## outward diffusive transport of F at the mixed Si–Ti termination of Ti<sub>5</sub>Si<sub>3</sub>(0001), 2.1 F atoms/nm², from its most stable site 2.15 to 4.3 Å deep to that up to 2.15 Å deep
rev-vdW-DF2 results
remark: not checked against measurements
overall electronic energy barrier (w/o ZPVE): 1.94 eV
ZPE correction to E<sub>a</sub>: 0 eV
pre-exponential factor at 300 °C: 3.1e+12 s⁻¹

## adsorbate-free cubic-phase TaN(100) with structural distortion, surface Ta atom (bonded to 5 N, and to O and C of the adsorbate; 0.6 Å below the adsorbate-free surface's top heavy atom; one of 2 alike) beside intact adsorbed W(CO)6, coverage 0.65 per nm²
r2SCAN ΔSCF on r2SCAN+rVV10 geometries results
remark: its lab check passed, but had no case like this; the thin slab distorts; the surface is metastable, as it has a lower form; a lower magnetic state wasn't used; the slab is probably too thin, so it may be 0.4 eV off
Ta 4f7/2 binding energy shift relative to the substrate peak: 0.11 eV
Ta 4f7/2 core-level shift excluding final-state screening, relative to the same line of the substrate: 0.08 eV
final-state component of the Ta 4f7/2 CLS (referenced to the substrate line): 0.03 eV

## amorphous ternary oxide containing indium and gallium in a mole ratio of 1 to 5, H atom (neighbours Ga at 1.62 Å (which has 3 O), Ga at 1.80 Å (4 O); nearest O at 2.56 and 2.76 Å) at an O vacancy holding one H (charge -1; as H on metal; the missing O was bonded to 3 Ga; nearest metals Ga at 1.8 Å, Ga at 1.8 Å, Ga at 2.6 Å, Ga at 3.4 Å and Ga at 3.5 Å)
r2SCAN results
remark: such values missed their lab check, which had only other elements; a learned potential made the glass; metals trap two of the electrons, and in HSE06 such forms are almost never as stable as charge +1; includes a lasting rearrangement of the glass
C_Q(²H): 0.100 MHz
asymmetry η<sub>Q</sub> of the quadrupole coupling tensor: 0.03

## initially bare Rh(111), after adsorbing 4.0 Cl per nm², reaction Cl(g) → Cl(surface), 0.75 nm² cell
RPBE//r2SCAN+rVV10 results
remark: r2SCAN+rVV10 missed its lab check; r2SCAN+rVV10's magnetism here may be an artefact
average ΔE of reaction over the coverage range from zero to the present coverage: -2.91 eV

## reaction MoCp(CO)2(NO)* + H* → Mo(CO)2(NO)* + CpH* on Mo(321) precovered with 10.8 H per nm², 1.67 nm² cell
harmonic transition-state theory on RPBE//rev-vdW-DF2 results
remark: an adsorbed state may be short-lived; the layer rearranges into a higher form than its reference, and a lower one may exist; only an estimate, as no saddle converged; may be too fast, as any rise to the separated fragments isn't counted; further bonds break past the saddle
log10 of the forward reaction rate per site in s⁻¹ at unit coverages and 200 °C: -13.1
log10 of the forward reaction rate per site in s⁻¹ at unit coverages and 300 °C: -8.2
log10 of the forward reaction rate per site in s⁻¹ at unit coverages and 400 °C: -4.8

## hydroxylated α-cristobalite SiO<sub>2</sub>(101) (single silanols, 4.9 OH/nm²), reaction O-ZrI3* + H2O → O-ZrI2(OH)* + HI (co-reactant's ligand exchange; following O-H* + ZrI4 → O-ZrI3* + HI; the grafted Zr is bonded to one O and one OH of the surface), 1.63 nm² cell
r2SCAN+rVV10 results
remark: includes a rearrangement of the surface
vibrational zero-point contribution to the adsorption energy ΔE<sub>ads</sub> in the pre-reaction complex: 0.09 eV

## Ta-doped ZnO (P63mc, 1.39% of Zn sites substituted, 5.9×10²⁰ cm⁻³), periodic array of neutral dopants, at the undoped r2SCAN lattice, site symmetry 3m, no spin-orbit coupling
LAK on r2SCAN geometries results
remark: not checked against measurements; another form is close in energy, and other methods may prefer it
computed average in-gap impurity band energy relative to the VBM: 1.28 eV
computed offset from the valence band maximum to the bottom of the in-gap dopant band: 1.02 eV
computed upper edge of the dopant-induced band in the gap with respect to the valence-band maximum: 1.34 eV
fractional occupation of the impurity band in the band gap: 100 %
in-gap IB weight on Ta: 2 %
in-gap IB weight on the NN atoms of Ta: 1 %

## O-site N dopant in amorphous InGaZnO (In/Ga/Zn = 2/3/1), at an O site originally bonded to Ga at 1.98 Å, In at 2.14 Å, In at 2.20 Å, In at 2.28 Å
HSE06 (relaxed in HSE06) results
remark: a learned potential made the glass; not checked against measurements, and a related check on crystals missed; the RPA puts such levels lower in energy; one site in one model
(+1/-1) level's depth below the conduction band minimum: 0.56 eV

## SiMe3(NHSiMe3) adsorbed on bare rutile TiO2(110), coverage 0.87 per nm², intact
r2SCAN+rVV10 results
remark: not checked against measurements; depends on the slab's thickness
E<sub>ad</sub> (negative values indicate attraction to the surface): -1.39 eV

## amorphous multicomponent oxide with In, Ga and Zn cations in a mole ratio of 1:3:6, O atom (bonded to 1 In, 1 Ga and 1 Zn; 3.67 Å from the defect) at an O vacancy (charge +2; the missing O was bonded to 3 In and 1 Zn; nearest metals Zn at 2.4 Å, In at 2.4 Å, In at 2.5 Å, In at 2.7 Å and In at 2.9 Å)
LAK on r2SCAN geometries results
remark: such values missed their lab check; a learned potential made the glass; includes a lasting rearrangement of the glass
¹⁷O quadrupole coupling constant (C_Q): 4.60 MHz

## Si2H6 adsorbed on bare bixbyite Y2O3(111), coverage 0.52 per nm², reacted: split into SiH3 (on Y) and SiH3 (on O), 1 Si-Si bond opened
ωB97M-V//r2SCAN+rVV10 results
remark: not checked against measurements; other products may be lower
ΔE<sub>ads</sub>, reactive, from the gas phase (exothermic < 0): -2.50 eV

## In dangling bond with two As and one O back bonds near the interface between HfO<sub>2</sub> and In-terminated InAs(001), 0.2 Å into the InAs from interface 1, the upper cation-terminated (001) face of InAs against HfO2
HSE06 results
remark: one site in one model
total spin moment in charge state 0: 1 Bohr magnetons
shortest interatomic distance from the In atom to a bonded neighbour, O, charge state 0: 2.222 Å
Q(In) from IAO analysis, charge state 0: 0.48 e
peak single-atom spin from Hirshfeld population analysis, on In, in the 0 charge state: 0.38 Bohr magnetons

## aqueous-phase HF attack cleaving the Hf–N linkage of the Hf(OH)<sub>3</sub>-NH<sub>2</sub> cluster representing an oxidized hafnium nitride surface, 3 further explicit waters, etchant at 1 mol/L, a path on which the metal first binds the new group
ωB97M-V/SMD//B3LYP-D4 results
remark: this method missed its lab check; the change with temperature is unreliable; the metal has fewer neighbors than in many solids, so may react far more easily than its film; the metal may hold too few waters; ωB97M-V's barriers on metals are below measured ones
effective activation Gibbs energy at 80 °C (maximum rise above the lowest preceding minimum, reactants included): 51.7 kJ/mol
lg(k/s⁻¹) per bond from Eyring theory at 80 °C and c(etchant) = 1 mol/L: 5.2

## reaction Cu(hfac)2* → Cu(CF3C(O)CC(CF3)O)(hfac)* + H* on Al-terminated θ-CuAl2(001) precovered with 2.7 C2H5 per nm², 1.83 nm² cell, hfac: hexafluoroacetylacetonate
rev-vdW-DF2 results
remark: the surface itself rearranges; a lower path, on which other bonds change too, may exist; further bonds break past the saddle
length of the breaking C-H bond in the transition state: 1.79 Å
absolute value of the transition-state imaginary frequency, frozen slab: 1012 cm^-1
net Bader charge of the adsorbate at the transition state: -5.75 e
zero-point vibrational energy correction to the forward reaction barrier: -0.22 eV

## amorphous multicomponent oxide with In, Ga and Zn cations in a mole ratio of 3:1:1, O atom (bonded to 2 In, 1 Ga and 1 Zn; to 1 In, 1 Ga and 1 Zn without the defect; 3.42 Å from the defect) at interstitial H (charge -1; as a hydroxyl; nearest metals Ga at 2.4 Å, Zn at 2.5 Å, In at 2.6 Å, In at 2.8 Å and In at 2.9 Å)
r2SCAN results
remark: such values missed their lab check; a learned potential made the glass; it may ionize in a larger cell; metals trap two of the electrons, and in HSE06 such forms are almost never as stable as charge +1; includes a lasting rearrangement of the glass
¹⁷O quadrupole coupling constant (C_Q): 4.03 MHz
asymmetry η<sub>Q</sub> of the quadrupole coupling tensor: 0.69

## reaction chd* → cyclo[CH2CHCHCHCHCH]* + H* on Ru(0001) precovered with 1.3 PhEt per nm², 1.59 nm² cell, PhEt: ethylbenzene, chd: 1,3-cyclohexadiene
r2SCAN+rVV10//rev-vdW-DF2 results
remark: the same calculation in rev-vdW-DF2 missed its lab check on clean surfaces' barriers; the top lies below the separated reactants or products
transition-state energy relative to the adsorbed reactant: -0.01 eV

## amorphous multicomponent oxide with In, Ga and Zn cations in a mole ratio of 2:1:3, Zn atom (bonded to 5 O; 2.85 Å from the defect) at an O vacancy holding two H (charge +2; as one H on metal and a hydroxyl; the missing O was bonded to 3 In and 1 Zn; nearest metals In at 2.1 Å, In at 2.1 Å, Zn at 2.5 Å, In at 2.6 Å and Zn at 3.2 Å)
HSE06 on r2SCAN geometries results
remark: such values missed their lab check; a learned potential made the glass
⁶⁷Zn quadrupolar coupling constant C_Q: -28.8 MHz

## baddeleyite-type hafnium oxide, complex formed by aluminum replacing hafnium and yttrium replacing hafnium (Al<sub>Hf</sub>–Y<sub>Hf</sub>), charge -1, spin 1/2, about C1 symmetry, nucleus: Y with 7 O at 2.14 to 2.53 Å, part of the defect, 2.53 Å from the atom with the most spin
HSE06 results
remark: this charge is never the stable one; the isotropic part lacks core polarization
⁸⁹Y hyperfine A-tensor eigenvalue of smallest magnitude: -7.60 MHz
intermediate-magnitude principal value of the ⁸⁹Y hyperfine tensor: -7.64 MHz
⁸⁹Y HFC principal value (largest in magnitude): -13.9 MHz

## an extra O atom in amorphous NbN, in one cell, at the most stable site, with nearby atoms Nb 2.09, Nb 2.15, Nb 2.25, Nb 2.39 Å away
r2SCAN results
remark: a most stable site has a host atom moved to another place, and a lower one may have been missed; a learned potential made the glass
Bader charge on O: -1.32 e
O partial volume (approx.): 7.2 Å3
max. displacement u<sub>max</sub> of the host atoms (reached by N): 3.35 Å

## ruthenium aluminide (Pm-3m), kink in a step parallel to the [1-11] direction on the (110) facet, unreconstructed, from the vicinal (10 7 -2) surface with kinks 12.0 Å apart and terraces 8.9 Å wide, the sort of kink that has 0.5 more Al atoms than the crystal and its terraces would have, for the Al atom with 9 neighbours within 3.09 Å
PBEsol results
outward displacement from the bulk position normal to the vicinal surface: -0.08 Å
mean bond strain with respect to the bulk crystal: -0.7 %

## bare Al(111), surface Al atom (bonded to 9 Al, and to W of the adsorbate; 0.1 Å below the adsorbate-free surface's top heavy atom) beside the adsorbed product of the step WF5* → WF4* + F* (earlier: WF6 dissociates at its bond to F), coverage 0.91 per nm²
r2SCAN on r2SCAN+rVV10 geometries results
remark: not fully relaxed in its magnetic state; may be in another magnetic state; the product may have lower forms
Q<sub>Bader</sub> of Al (ground state): 0.83 e
Al Bader charge (core-hole state, incl. hole charge): -1.02 e

## amorphous In-Zn oxide (In:Zn = 1:2), Zn atom (neighbours O at 1.95, 1.96, 1.98 and 1.99 Å; nearest metal Zn at 2.81 Å; 2.31 Å from the defect) at interstitial H (charge +1; as a hydroxyl; nearest metals Zn at 2.3 Å, Zn at 2.4 Å, Zn at 2.6 Å, Zn at 2.6 Å and Zn at 2.6 Å)
LAK on r2SCAN geometries results
remark: such values missed their lab check; a learned potential made the glass
⁶⁷Zn quadrupolar coupling constant C_Q: 29.0 MHz
asymmetry η<sub>Q</sub> of the quadrupole coupling tensor: 0.11

## gaseous VS, name: vanadium monosulfide
binary-encounter-Bethe (BEB) theory on G0W0 levels//ωB97X-D3(BJ) results
remark: not checked against measurements
maximum total ionisation cross section by electron impact: 9.56 Å²
E(σ<sub>max</sub>) for electron-impact ionization: 62 eV

## monoclinic zirconia, complex formed by scandium replacing zirconium and yttrium replacing zirconium (Sc<sub>Zr</sub>–Y<sub>Zr</sub>), charge -1, spin 1/2, about C1 symmetry, nucleus: Zr with 7 O at 2.06 to 2.19 Å, 2.18 Å from the atom with the most spin
DD-PBE0 on HSE06 geometries results
remark: this charge is never the stable one
quadrupolar coupling constant of ⁹¹Zr: -25.9 MHz
spin-up minus spin-down electron count in the atom's Voronoi cell: -0.014 electrons

## bare (010) β-Ga<sub>2</sub>O<sub>3</sub>, surface Ga atom (bonded to 3 O, and to N of the adsorbate; 0.2 Å below the adsorbate-free surface's top heavy atom; one of 3 alike) beside intact adsorbed HfCp(NMe2)3, coverage 0.73 per nm²
PBEsol ΔSCF on r2SCAN+rVV10 geometries results
remark: its lab check passed, but had no case like this; the surface is metastable, as it has a lower form; partly dissociated, with a bond stretched by over 18%; its calibration, in a metal, may not carry over; a bond of the surface opens
Ga 2p3/2 binding energy (referenced to the vacuum level of the adsorbate-free surface, calibrated to one measured line): 1122.77 eV

## bilayer of ZrSSe (S-Zr-Se from the bottom) in AbC BaC stacking, sites lettered from the bottom, anions in capitals
r2SCAN+rVV10 results
remark: not checked against measurements
computed band gap: 1.0 eV

## ordered Hf<sub>0.5</sub>Zr<sub>0.5</sub>O<sub>2</sub> (Pc), manganese replacing hafnium (Mn<sub>Hf</sub>), polar orthorhombic phase, Hf and Zr in alternate (001) planes, charge -1, spin 2, about C1 symmetry, nucleus: Mn with 6 O at 1.93 to 2.44 Å, part of the defect and with the most spin
HSE06 results
remark: not checked against measurements; the sign means little, as η is near 1
manganese-55 quadrupolar coupling constant: -34.6 MHz
asymmetry of the EFG tensor: 0.97

## gaseous YF3, name: yttrium trifluoride
G0W0@ωB97X-D3(BJ)//ωB97X-D3(BJ) results
remark: not checked against measurements
E<sub>B</sub> of occupied level 1 (numbered from the HOMO, degenerate levels grouped): 13.8 eV
E<sub>B</sub> of occupied level 2 (numbered from the HOMO, degenerate levels grouped): 14.3 eV
E<sub>B</sub> of occupied level 3 (numbered from the HOMO, degenerate levels grouped): 14.7 eV
E<sub>B</sub> of occupied level 4 (numbered from the HOMO, degenerate levels grouped): 32.1 eV
E<sub>B</sub> of occupied level 5 (numbered from the HOMO, degenerate levels grouped): 34.2 eV
E<sub>B</sub> of occupied level 6 (numbered from the HOMO, degenerate levels grouped): 35.1 eV

## Ir(EtCp)(chd) adsorbed on Ir(111) precovered with 5.6 NH per nm², 1.61 nm² cell, chd: 1,3-cyclohexadiene
r2SCAN+rVV10//rev-vdW-DF2 results
remark: the same calculation in rev-vdW-DF2 missed its lab check on clean surfaces; the layer rearranges into a lower form than its reference; the search may have missed a lower arrangement of the layer
adsorption energy, with more negative values meaning stronger binding: -1.04 eV

## additional titanium atom in the amorphous Ru<sub>50</sub>Ti<sub>50</sub> matrix, relaxed from the largest voids, mean over sites
RPBE on r2SCAN geometries results
remark: the same calculation in r2SCAN missed its lab check; a learned potential made the glass; single hops understate the barrier to diffusion
min E<sub>m</sub> (single hop): 1.38 eV

## gas-phase reaction La(Me-amd)3 → La(Me-amd)2 + Me-amd, Me-amd: N,N'-dimethylacetamidinato
a collision-limit estimate on ωB97M(2)//PBE0-D3(BJ) results
remark: not checked against measurements
upper limit of log10 k∞ (k∞ in s⁻¹) at 200 °C: -30.1
upper limit of log10 k∞ (k∞ in s⁻¹) at 300 °C: -21.4
upper limit of log10 k∞ (k∞ in s⁻¹) at 400 °C: -15.3

## clean rutile SnO<sub>2</sub> (110) surface, ordered monolayer of the carboxylic acid C7HF5O2 (R-COOH → RCOO* + H*, R = pentafluorophenyl, H* on a surface anion)
optB88-vdW on rev-vdW-DF2 geometries results
remark: not checked against measurements; sensitive to the slab's thickness; a small difference, which magnifies errors
reaction energy per additional molecule as coverage goes from 1.86 to 2.33 nm⁻² (negative if favourable): -2.6 eV
reaction energy per additional molecule as coverage goes from 2.33 to 3.11 nm⁻² (negative if favourable): -2.9 eV